Simulation summary

At the LAK on r2SCAN geometries level, an O atom (bonded to 2 In and 2 Ga at 1.83 to 2.26 Å) in non-crystalline InGaZnO4 formed by cooling at 270 kelvin per picosecond (quenched sample no. 1, free of defects) (remark: such values missed their lab check; a learned potential made the glass; the sign means little, as η is near 1) shows a ¹⁷O quadrupole coupling C_Q (eQV_zz/h) of 2.35 MHz.